Simulation summary

bare (100) face of TiN, reaction SiMe2Cl2 → SiMe2Cl* + Cl* (SiMe2Cl2 = dichlorodimethylsilane), 1.16 nm² cell by r2SCAN+rVV10 → Bader partial charge on the reacting Ti atom in the transition-state structure 1.87 e, Bader partial charge on the reacting Si atom in the transition-state structure 2.96 e, Bader partial charge on the reacting Cl atom in the transition-state structure -0.76 e